{"formula": "Li2SrSe2", "sg": "P-3m1", "xc": "DFT-r2SCAN", "cell volume per atom [Å^3/atom]": 23.2}